{"formula": "Hf4PdCu", "sg": "Cmmm", "case": "neutral palladium on the copper site, supercell size: 36 atoms", "xc": "r²SCAN", "mean outward shift of the defect site's first shell of neighbours [Å]": 0.012, "largest shift of a host atom [Å]": 0.028}